- BiVO4 (space group Pbcn): HSE06 hybrid DFT calculated band gap 3.73 eV
- AgSbO3 (space group P-1): r2SCAN meta-GGA magnetic moment 0.00 μB/atom
- Ga2IrO6 (space group C2): HSE06 hybrid DFT calculated least direct gap 1.43 eV
- copper mercury ruthenium selenide (Cu2HgRuSe4) (space group P21): r²SCAN+rVV10 formation energy -0.28 eV/atom